First-principles data

crystal & symmetry & case & method & calculated band gap [eV] & experimental value \\
\hline
CdS & R3m & (0001) in-plane biaxial strain of +1.5% & DD-RSH-CAM & 2.59 & unstrained CdS (wurtzite, P63mc): band gap = 2.42 eV (at Γ) \\